Calculated properties

Formula	Symmetry	System	Method	Remark	Result
CuAgTlAlS4	I-4	-	PBEsol+D3(BJ)	doubtful: the gap is so narrow that the bands may be crossed or inverted	calculated electronic band gap 0.1 eV
AuK5Cl4 (110) surface	No. 12	film 12.6 angstroms in thickness	DFT-PBEsol	-	ionisation energy 5.2 eV